Computed values

LuCuZn₂Te₄ in No. 160 by r2SCAN with spin-orbit coupling -> r²SCAN spin-splitting energy ΔE at the VBM 19 meV, linear-in-k spin-splitting parameter of the valence band edge from r²SCAN 0.43 eV Å, Rashba contribution to the spin texture at the valence band edge (r2SCAN) 100 %, uniaxial share of the spin texture around the valence band maximum, calculated with r2SCAN 50 %, overall weight of one spin axis in the VB-edge spin texture with the r2SCAN meta-GGA 50 %